Calculated properties

r2SCAN meta-GGA run on Zr-Li compound ZrLi [Pm-3m, cubic], with the lattice vectors of ZrRu (remark: without LO-TO splitting) finished: highest optical phonon frequency at Γ = 434 1/cm
r2SCAN meta-GGA run on ordered Al0.5In0.5 [P4/mmm, tetragonal] (remark: doubtful: it includes the strain energy of another functional's geometry) finished: mixing enthalpy (reference states: Al and In, both in space group Fm-3m) = 200.1 meV per atom